DFT results

When orthorhombic Pb4 S1 Se2 Te1 (Cmmm, orthorhombic) is calculated with PET-OMat-S (machine-learned potential), the shear modulus (Hill average) is 21.71 GPa, the Young's modulus (Hill average) is 56.05 GPa, the Poisson's ratio (Hill average) is 0.291, the longitudinal speed of sound in a polycrystal is 3.072 km/s, the transverse speed of sound in a polycrystal is 1.668 km/s and the elastic Debye temperature is 177.3 K.

When rhombohedral N2 Sr1 Ti1 (R-3m, rhombohedral) is calculated with PET-MAD-S 1.6 (machine-learned potential), the shear modulus (Hill average) is 123.7 GPa, the Young's modulus (Hill average) is 298.8 GPa, the elastic constant C11 is 314.2 GPa, the elastic constant C12 is 102.7 GPa, the elastic constant C13 is 69.86 GPa and the elastic constant C33 is 426.4 GPa.